formula; system; functional; remark; Gibbs adsorption energy within the harmonic approximation at 200 °C and 10 Pa [eV]; Gibbs adsorption energy within the harmonic approximation at 300 °C and 10 Pa [eV]; Gibbs adsorption energy within the harmonic approximation at 400 °C and 10 Pa [eV]
SiCl3OC(CH3)(CHC(CH3)(O)) adsorbed on Ru/Si-terminated CsCl-type RuSi(110); -; rev-vdW-DF2; "this method missed its lab check on binding energies; a lower, chelated state may have been missed"; 0.35; 0.67; 0.99
SiHCl₃ adsorbed on the Si-terminated (112) surface of tetragonal WSi₂; -; rev-vdW-DF2; this method missed its lab check on binding energies; 0.79; 1.02; 1.25
CH3OH adsorbed on Rh(211); -; r²SCAN+rVV10//rev-vdW-DF2; "the same calculation in rev-vdW-DF2 missed its lab check on binding energies; the slab's lower magnetic state isn't used"; 0.18; 0.41; 0.63
Ru(Me-amd)2(CO)2 adsorbed on Ru(10-15); Me-amd: N,N'-dimethylacetamidinate; optB88-vdW//rev-vdW-DF2; "the same calculation in rev-vdW-DF2 missed its lab check on binding energies; some starts fell apart, so it may be short-lived"; -3.51; -3.08; -2.65
Co(iPr-dad)2 adsorbed on Si-terminated CoSi2(111); iPr-dad: 1,4-diisopropyl-1,4-diazabutadiene; rev-vdW-DF2; this method missed its lab check on binding energies; 0.16; 0.50; 0.82
adsorbed IrF₃ on Ir(211); -; optB88-vdW//rev-vdW-DF2; "the same calculation in rev-vdW-DF2 missed its lab check on binding energies; some starts fell apart, so it may be short-lived"; -3.07; -2.78; -2.50
single-atom F adsorbate on the W(110) facet; -; rev-vdW-DF2; this method missed its lab check on binding energies; -4.08; -3.87; -3.67
SiCl₃N(CH₃)₂/C54-TiSi₂(131) (Si/Ti-terminated, axis convention a < b < c); -; rev-vdW-DF2; this method missed its lab check on binding energies; 0.26; 0.55; 0.84
adsorbed SiH₂I₂ on Cu(111); -; r²SCAN+rVV10//rev-vdW-DF2; "the same calculation in rev-vdW-DF2 missed its lab check on binding energies; an adsorbate has partly split; some starts fell apart, so it may be short-lived"; -1.39; -1.14; -0.90
adsorbed AlH₂Cl on Mo(110); -; rev-vdW-DF2; "this method missed its lab check on binding energies; some starts fell apart, so it may be short-lived"; -1.85; -1.60; -1.35
cyclo[CH₂CH₂CH₂CH₂CHCH](ads) on Al₃Ti(110), Al-terminated; -; rev-vdW-DF2; this method missed its lab check on binding energies; 0.61; 0.85; 1.08
AlH(N(CH₃)₂)2 adsorbed at the RhAl(110) facet with mixed aluminum and rhodium termination; -; r²SCAN+rVV10//rev-vdW-DF2; the same calculation in rev-vdW-DF2 missed its lab check on binding energies; -2.15; -1.84; -1.54
Al(CH3)Cl2 adsorbed on Al-terminated RuAl(100); -; r²SCAN+rVV10//rev-vdW-DF2; the same calculation in rev-vdW-DF2 missed its lab check on binding energies; -0.94; -0.66; -0.39
SiCl3F adsorbed on Si-terminated TaSi2(10-12); -; r²SCAN+rVV10//rev-vdW-DF2; the same calculation in rev-vdW-DF2 missed its lab check on binding energies; 0.81; 1.04; 1.28
Mo((CH3)3CN)2(N(CH3)2)2 adsorbed on Si-terminated Mo5Si3(110); -; r²SCAN+rVV10//rev-vdW-DF2; "the same calculation in rev-vdW-DF2 missed its lab check on binding energies; some starts fell apart, so it may be short-lived"; -0.70; -0.32; 0.06
HCl adsorbate on Al₃Ta(110), Al-terminated; -; r²SCAN+rVV10//rev-vdW-DF2; the same calculation in rev-vdW-DF2 missed its lab check on binding energies; 0.67; 0.86; 1.05
Al(N(CH₃)₂)2(acac) adsorbate on the (Al,Ni)-terminated NiAl(110) slab; acac: acetylacetonate; r²SCAN+rVV10//rev-vdW-DF2; the same calculation in rev-vdW-DF2 missed its lab check on binding energies; -0.59; -0.25; 0.07
C6H6 adsorbed on Ni(111); -; r²SCAN+rVV10//rev-vdW-DF2; the same calculation in rev-vdW-DF2 missed its lab check on binding energies; -0.66; -0.40; -0.15
AlClI₂ adsorbed on the Al/Co termination of CoAl(110); -; r²SCAN+rVV10//rev-vdW-DF2; "the same calculation in rev-vdW-DF2 missed its lab check on binding energies; an adsorbate has partly split; some starts fell apart, so it may be short-lived; the slab's lower magnetic state isn't used"; -2.50; -2.22; -1.95
Cl adatom on the Al-terminated (110) surface of γ-TiAl; -; optB88-vdW//rev-vdW-DF2; the same calculation in rev-vdW-DF2 missed its lab check on binding energies; -2.64; -2.44; -2.24
adsorbed NO on the Si-terminated (011) facet of IrSi (axes chosen so that b < a < c); -; rev-vdW-DF2; this method missed its lab check on binding energies; -0.33; -0.07; 0.18
Nb(CH₃)₃Cl₂ adsorbate on NbSi₂(10-12), Si-terminated; -; r²SCAN+rVV10//rev-vdW-DF2; the same calculation in rev-vdW-DF2 missed its lab check on binding energies; 0.06; 0.42; 0.77
CH2NCCH adsorbed on Ni/Si-terminated NiSi(111); -; RPBE//rev-vdW-DF2; the same calculation in rev-vdW-DF2 missed its lab check on binding energies; -1.01; -0.70; -0.38
HCN on the Sc/Si-terminated ScSi(010) surface (c < a < b setting); -; optB88-vdW//rev-vdW-DF2; the same calculation in rev-vdW-DF2 missed its lab check on binding energies; -0.68; -0.43; -0.19